## Rh$_{3}$Hf (space group Pm$\bar{3}$m), r2SCAN structure
HSE06 results
Sharvin conductance per unit area through the (001) plane: 0.884 ×10¹⁵ S/m²
Sharvin conductance per unit area through the (110) plane: 0.922 ×10¹⁵ S/m²
Sharvin conductance per unit area through the (111) plane: 0.960 ×10¹⁵ S/m²

## a-InGaZnO$_{4}$ (cooling rate 270 K/ps), Ga atom (bonded to 4 O; 3.38 Å from the defect) at interstitial H (charge -1; as a hydroxyl; nearest metals Zn at 2.5 Å, Ga at 2.8 Å, In at 2.9 Å, Zn at 3.0 Å and Ga at 3.1 Å)
HSE06 on r²SCAN geometries results
remark: such values missed their lab check; a learned potential made the glass; metals trap two of the electrons, and in HSE06 such forms are almost never as stable as charge +1; includes a lasting rearrangement of the glass; the sign means little, as η is near 1
C_Q (e²qQ/h) of ⁷¹Ga: -16.2 MHz

## an isolated pair of neutral B and C atoms, lowest electronic state found, relative to the separate atoms
scalar-relativistic CCSD(T) results
remark: not checked against measurements
pair potential V(r) at r = 0.05 Å: 6368.9 eV
pair potential V(r) at r = 0.07 Å: 4100.1 eV
pair potential V(r) at r = 0.1 Å: 2493.0 eV
pair potential V(r) at r = 0.125 Å: 1785.3 eV
pair potential V(r) at r = 0.15 Å: 1332.5 eV
pair potential V(r) at r = 0.2 Å: 797.0 eV

## (110) surface of molybdenum with a 2×1 superstructure of oxygen in threefold hollows at half-monolayer coverage, F atom (bonded to Si; F-Si 1.57 Å; one of 2 alike) of intact adsorbed SiF4, coverage 0.89 per nm²
PBEsol ΔSCF on r²SCAN+rVV10 geometries results
remark: not checked against measurements; partly dissociated, with a bond stretched by over 18%; at best metastable, as a reacted form is lower
BE(F 1s) + Φ(adsorbate-free surface) − BE(F 1s, F bonded to Si in SiF$_{4}$ gas): -3.26 eV

## gas-phase dissociative ionization e⁻ + InCl2(Me-amd) → InCl2 + Me-amd⁺ (rearranged) + 2 e⁻, Me-amd: N,N'-dimethylacetamidinato
r²SCAN-D4//ωB97X-D3(BJ) results
remark: not checked against measurements
0 K thermochemical limit for the reaction: 11.52 eV

## GaP (gallium(III) phosphide) (space group F$\bar{4}$3m), 90° Shockley partial dislocation, Burgers vector 1/6⟨112⟩, line along ⟨110⟩, glide plane (111), core structure: glide set, with the double-period reconstruction, dipole array with cores 19 Å apart
dielectric-dependent r²SCAN hybrid on r²SCAN geometries results
remark: the same calculation in HSE06 missed its lab check
energy of the highest occupied state above the bulk valence band maximum, taken over both cores, for a bulk band gap of 2.35 eV: 0.50 eV
LUMO energy above the bulk valence-band edge, both cores considered, with a bulk bandgap of 2.35 eV: 1.77 eV

## monoclinic hafnia, H–Sc complex ($\mathrm{H_{i}}$–$\mathrm{Sc_{Hf}}$), charge 0, C1 symmetry, local vibrational mode: the 3rd highest of 3, a bend or wag of H across its bond to O
r2SCAN results
remark: may lie within the host's longitudinal optical band
fractional contribution of the defect's hydrogen atom to the kinetic energy of the mode: 0.85
fraction of the mode's kinetic energy on one O atom 0.98 Å from the defect H atom: 0.06

## Al$_{3}$Zr$_{4}$ (space group P6/mmm), jump of one matrix zirconium atom into an adjacent vacant zirconium site, 2.58 Å jump with fractional vector 0, 0, 0.48, from the 2e Zr site to an equivalent one
PBEsol results
remark: not checked against measurements; not relaxed in its magnetic state
migration barrier: 0.11 eV

## amorphous Al2O3 with 7.2 OH per nm², reaction GaCl3 → GaCl2* + Cl*, 1.11 nm² cell, gas at 10 Pa
transition-state theory on optB88-vdW//r²SCAN+rVV10 results
remark: r2SCAN+rVV10 missed its lab check on sticking probabilities; a higher saddle may lie on the way; includes a surface proton's move; one patch of a glass that a learned potential made; other bonds change too; the product can fall back, so it assumes a further step that takes 1 s; the slab has a lower form
log10 of the net rate per site in s⁻¹ at 150 °C, ignoring competing reactions: -4.4
log10 of the net rate per site in s⁻¹ at 250 °C, ignoring competing reactions: -3.6
log10 of the net rate per site in s⁻¹ at 350 °C, ignoring competing reactions: -3.1
log10 of the net rate per site in s⁻¹ at 450 °C, ignoring competing reactions: -3.0

## Ba-doped SrTiO$_{3}$ perovskite (4 Ba replacing Sr per 8 f.u.), one quasi-random cell, (001) film clamped to the lattice of SrVO3, space group P42mc, pseudocubic axes a ≤ b, single domain at 0 K and fixed strain
r²SCAN+rVV10 with PBEsol's Born charges and ε∞ results
remark: this method missed its lab check; for one orientation of the dopants; the cell is polar, so this may be a frozen ferroelectric's response; r2SCAN+rVV10 missed a lab check of how strain shifts anatase's soft mode; omits the quantum motion that keeps real SrTiO3 non-polar
P$_{ind}$ normal to the film (E = 1 MV/cm, softer sense): 1.79 μC/cm2
electrostatic energy density stored at 1 MV/cm in the dielectrically softer direction along the film normal: 0.90 J/cm³

## Al-terminated RuAl(100) slab with one Ge atom substituted for Al in its uppermost atomic plane
r²SCAN+rVV10 on rescaled rev-vdW-DF2 geometries results
remark: the same calculation in rev-vdW-DF2 missed its lab check on pure metals
ΔE$_{sub}$ (Ge from Ge(s), Al to Al(s)): 0.64 eV
impurity segregation energy, E(this site) − E(same site type 5.8 Å deep): 0.17 eV

## α-cristobalite SiO$_{2}$(101) with 4.9 Q³ silanols/nm², N atom (in C9H16HfN2; bonded to 2 C and Hf) of the adsorbed product of the step O-Hf(C5H5)(NMe2)2* + H → O-Hf(C5H5)(NMe2)(NMeCH2)* + H2 (earlier: HfCp(NMe2)3 binds at O-H and loses NMe2 as HNMe2), coverage 0.61 per nm²
HSE06 ΔSCF on r²SCAN+rVV10 geometries results
remark: its lab check passed, but had no case like this; the product may have lower forms
E$_{B}$(N 1s) (adsorbate-free surface E$_{vac}$ = 0, calibrated to one experimental line): 404.00 eV

## 4H-silicon carbide (space group P6$_{3}$mc), B–B complex ($\mathrm{B_{C}}$–$\mathrm{B_{C}}$), 4H polytype, charge -1, spin 1/2, on the quasi-cubic site of C and the quasi-cubic site of C, about Cs symmetry, nucleus: Si with 3 C at 1.88 to 1.91 Å and 1 B at 1.96 Å, 1.96 Å from the atom with the most spin, mean of 2 alike
DD-PBE0 on HSE06 geometries results
remark: the isotropic part lacks core polarization
A$_{iso}$(²⁹Si): -53.6 MHz
anisotropic ²⁹Si hyperfine constant b (A∥ = a + 2b): -11.7 MHz

## the reaction SiCH3* → CH3* + Si* on W(110)
rev-vdW-DF2 results
remark: this method missed its lab check
E$_{a}$ from the adsorbed reactant: 1.18 eV

## rutile GeO2 (space group P42/mnm), N on O's site, charge +2, spin 1/2, about C1 symmetry, nucleus: Ge with 5 O at 1.76 to 2.18 Å and 1 N at 1.86 Å, 1.86 Å from the atom with the most spin
r²SCAN on HSE06 geometries results
remark: this charge is never the stable one; the isotropic part lacks core polarization
isotropic hyperfine coupling A$_{iso}$ of the ⁷³Ge nucleus: 14.8 MHz
uniaxial part (A∥ − A$_{iso}$)/2 of the Ge-73 hyperfine tensor: 0.17 MHz

## gaseous Nb(NtBu)F, name: (tert-butylimido)fluoroniobium
ωB97M-V without VV10//ωB97X-D3(BJ) results
remark: not checked against measurements
rotationally averaged electronic polarisability in the static limit: 18.3 Å3

## reaction CCCC* → 2 C2* on Al-terminated θ-CuAl2(001)
RPBE//rev-vdW-DF2 results
remark: not checked against measurements
reaction energy E$_{rxn}$, non-interacting separate adsorbates: 0.22 eV

## gaseous La(OH)2⁻, singlet, anion of: dihydroxolanthanum
ωB97X-D3(BJ) results
centre-to-ligand La–O distance: 2.185 Å
∠O–La–O: 114 °

## self-trapped-hole peroxide state (q = +2) in a-In-Ga-Zn-O with In:Ga:Zn = 5:1:3, on atoms within a few Å of an O site at the top of the valence band, originally bonded to Zn at 1.98 Å, Ga at 1.99 Å, Zn at 2.16 Å, In at 2.16 Å
r2SCAN results
remark: a learned potential made the glass; not checked against measurements, and a related check on crystals missed; one site in one model; the holes would rather be in the valence band
E$_{c}$ − ε(2+/0): 1.08 eV
ε(2+/0) − E$_{v}$: -0.09 eV

## amorphous oxide with a metal composition of In:Ga:Zn = 3:1:1, O atom (bonded to 3 In and 1 Ga; 3.46 Å from the defect) at an O vacancy holding two H (charge +2; as one H on metal and a hydroxyl; the missing O was bonded to 3 In; nearest metals In at 1.8 Å, In at 2.5 Å, In at 2.7 Å, Zn at 3.3 Å and In at 3.5 Å)
HSE06 on r²SCAN geometries results
remark: such values missed their lab check; a learned potential made the glass
oxygen-17 quadrupolar coupling C_Q: -2.54 MHz

## atomic Cl adsorbed on Al-terminated γ-TiAl(110)
detailed balance with unit sticking on r²SCAN+rVV10//rev-vdW-DF2 results
remark: the same calculation in rev-vdW-DF2 missed its lab check on binding energies; the slab's lower magnetic state isn't used
desorption rate constant at 200 °C, log10(k/s⁻¹): -24.1
desorption rate constant at 300 °C, log10(k/s⁻¹): -17.5
desorption rate constant at 400 °C, log10(k/s⁻¹): -12.8

## amorphous In-Ga-Zn oxide (In:Ga:Zn = 1:1:2), In atom (neighbours O at 2.10, 2.12, 2.23, 2.24 and 2.26 Å; nearest metal Ga at 3.11 Å; 1.98 Å from the defect) at an O vacancy holding one H (charge 0; as H on metal; the missing O was bonded to 1 In, 1 Ga and 2 Zn; nearest metals In at 2.0 Å, In at 2.0 Å, Zn at 2.1 Å, Ga at 2.6 Å and Zn at 3.3 Å)
r2SCAN results
remark: a learned potential made the glass; it may ionize in a larger cell; this form is never the stable one in HSE06
integrated s spin density within the atom's PAW sphere: 0.044 electrons
n$_{p}$↑ − n$_{p}$↓ within the atomic PAW sphere: 0.029 electrons
d-orbital spin population in the atom's PAW sphere: 0.009 electrons

## intralayer interstitial Mn in free-standing monolayer WSe$_{2}$ (2H phase)
rev-vdW-DF2 results
remark: the same atoms are lower as another defect; not checked against measurements
formation energy in the 0 charge state from α-Mn: 3.50 eV

## atomic O adsorbed on the clean NiAl(110) surface, coverage 1.08 per nm²
vdW-DF2 results
remark: the same calculation in r2SCAN+rVV10 missed its lab check
adsorption energy, negative when adsorption is favourable: -6.09 eV
adsorption energy with respect to 1/2 O$_{2}$(g): -3.40 eV